Computed values

compound  symmetry  theory  Debye temperature derived from elastic moduli [K]
SbAsN2O2  P1, No. 1  MACE-MPA-0 (machine-learned potential)  205.1
KNaPH  P3m1  PBEsol  274.7
LaY2AlO6  R3, No. 146  PBEsol  490.3
Sr2Pd2Ga  Fdd2  PBEsol  228.1